DFT results

According to PET-MAD-S 1.6 (machine-learned potential), In8P7As [Cm] has a lowest zone-center optical phonon frequency (negative if imaginary) of 50.95 cm-1.

At the LDA level, InGaSe2 [R3m] (under biaxial strain of -2.4% in the (0001) plane, other dimensions fixed) shows a lowest zone-center optical phonon frequency (negative if imaginary) of 47.83 cm-1.

At the PET-OMAD-S (machine-learned potential) level, Sn2GeSi [R3m] (at 1.5 gigapascals) shows a lowest zone-center optical phonon frequency (negative if imaginary) of 37.83 cm-1.

At the PBE level, SnC [R-3m] shows a lowest zone-center optical phonon frequency (negative if imaginary) of 81.48 cm-1.

At the rigid-ion Morse (force field) level, Ba2ZrSnO6 [P4/mmm] (-0.5% (001) biaxial strain) shows a lowest zone-center optical phonon frequency (negative if imaginary) of 97.71 cm-1.

At the PET-OMAD-S (machine-learned potential) level, Si [Ia-3] (-2% biaxial strain in the (001) plane) shows a lowest zone-center optical phonon frequency (negative if imaginary) of 96.17 cm-1.

At the SevenNet-l3i5 (machine-learned potential) level, RhAuCu2Zn4 [Pmmm] shows a lowest zone-center optical phonon frequency (negative if imaginary) of 69.85 cm-1.

At the r2SCAN level, beta-MoSi2 [P6222] (+2% (0001) biaxial strain) shows a lowest zone-center optical phonon frequency (negative if imaginary) of 196.0 cm-1.

According to PET-OMat-S (machine-learned potential), HgPSe2 [R-3m] has a lowest zone-center optical phonon frequency (negative if imaginary) of 42.45 cm-1.

According to PBEsol, LuIn3 [Pm-3m] has a lowest zone-center optical phonon frequency (negative if imaginary) of 90.11 cm-1.

According to PBEsol, NaAgO [F-43m] (+1% (001) biaxial strain) has a lowest zone-center optical phonon frequency (negative if imaginary) of 102.9 cm-1.

As measured, unstrained SrSe (Fm-3m) has a refractive index of 2.22 (at 589 nm). As measured, unstrained SrSe (rock-salt, Fm-3m) has an electronic permittivity of 4.8. At the LDA level, SrSe [Fm-3m] (+1.2% [001]/[110] shear strain) shows a lowest zone-center optical phonon frequency (negative if imaginary) of 143.0 cm-1, an average high-frequency dielectric constant of 5.565 and a directionally averaged long-wavelength refractive index of 2.359.